Computed values

- NaCrSSe [#160], (112̄0) surface, 3.7 Å film: DFT (LDA) magnetic moment 0.75 Bohr magnetons per atom
- Fe2CoNi3O8 [R-3m]: DFT-PBEsol (remark: doubtful) magnetic moment 0.36 Bohr magnetons per atom
- HfTiVMoO₈ [#3]: PBE+U magnetic moment 0.22 Bohr magnetons per atom
- TiVO4 [Pmc21]: LAK magnetic moment 0.17 Bohr magnetons per atom
- CrPSe₄ [#12], 2D sheet, 2 layers: rev-vdW-DF2 magnetic moment 0.49 Bohr magnetons per atom
- CoCu₂ [#225]: DFT-PBE magnetic moment 0.57 Bohr magnetons per atom
- VSeTe [#164], 2D sheet, 2 layers: rev-vdW-DF2 magnetic moment 0.29 Bohr magnetons per atom
- CuFe2O4 [Fd-3m]: PBE+U magnetic moment 1.29 Bohr magnetons per atom [experimental value: saturation moment per atom 0.186 μB (spinel, 0 K)]
- Co₂Pd [#164]: DFT (LDA) magnetic moment 1.25 Bohr magnetons per atom
- FeNiB2 [Amm2], (110) surface, 6.2 Å film: RPBE magnetic moment 0.15 Bohr magnetons per atom
- MnGaGe [P4/nmm]: DFT (LDA) magnetic moment 0.57 Bohr magnetons per atom [experimental value: saturation moment per atom 0.553 μB (Cu2Sb type)]
- L10 NiPt [#123], (110) surface, 7.6 Å film: DFT-PBEsol magnetic moment 0.47 Bohr magnetons per atom